r2SCAN run on Pb2VI6 (space group C2/m, No. 12) finished: net moment = 0.33 μB/atom
r2SCAN run on YLa3Ba3O9 (space group R3, No. 146) finished: calculated band gap = 3.44 eV
PBEsol run on Sc2NaRbS4 (space group P-6m2, No. 187) finished: energy of formation = -1.79 eV/atom
PBEsol run on InVF3 (space group Pm-3m, No. 221), ε_biax = -3% in the (111) plane, all other strains zero (remark: doubtful: the gap is so narrow that the bands may be crossed or inverted) finished: calculated band gap = 0.08 eV
r2SCAN run on Ni3PdCd8 (space group Pm-3m), on the lattice of Ni3PdIn8 finished: mean distance to the nearest neighbour = 2.683 Å, mean distance from the Cd site to its 10 nearest neighbours = 2.946 Å
r2SCAN run on strontium orthoplumbate (space group P2_1/m, No. 11) finished: mean distance from the Pb site to its 4 nearest neighbours = 2.071 Å
PBEsol run on W2SrBaO8 (space group I-4, No. 82) finished: static permittivity = 9.5
HSE06 run on Al6P5As (space group C222, No. 21), +2.4% strain along the [010] axis, no transverse cell relaxation finished: calculated band gap = 2.17 eV
SevenNet-l3i5 (machine-learned potential) run on Au5V (space group P2/m, No. 10) finished: shear modulus (Hill average) = 17.47 GPa, Young's modulus (Hill average) = 50.12 GPa, Poisson's ratio (Hill average) = 0.435, longitudinal speed of sound in a polycrystal = 3.041 km/s, transverse speed of sound in a polycrystal = 1.033 km/s, elastic Debye temperature = 134.7 K
LDA+U run on Co2LuLaSi2 (space group Imma, No. 74) finished: density of states within about 0.4 eV of the Fermi level = 0.717 states/eV per atom
r2SCAN+D4 run on Cs2Sb2SeTe3 (space group P1, No. 1) finished: mean electronic relative permittivity = 5.905, long-wavelength refractive index (mean over directions) = 2.430
SevenNet-0 (machine-learned potential) run on GaAl3Fe2 (space group C2, No. 5) finished: bulk modulus = 123 GPa
HSE06 run on AuV2Ti2 (space group I4/mmm, No. 139) finished: density of states within about 0.2 eV of the Fermi level = 0.682 states/eV per atom
LDA run on KNaCdTe2 (space group I-4m2) finished: volume = 30.3 Å³/atom
HISS run on AlZnPd2 (space group Fm-3m, No. 225) finished: volume = 14.1 Å³/atom
PET-OMat-S (machine-learned potential) run on ZnMg4O5 (space group Immm, No. 71) finished: bulk modulus = 153 GPa